Calculated properties

crystal & case & method & remark & E$_{seg}$ at the most favorable segregation site, relative to a substitutional site in bulk Rh (negative if bound) [eV] \\
\hline
Ti impurity at the Σ7 (321)[$\bar{1}$11] symmetric tilt grain boundary of face-centered cubic Rh & solute concentration at the boundary of 1 atom/0.81 nm² & DFT-PBEsol & the same calculation in r2SCAN missed its lab check & -0.05 \\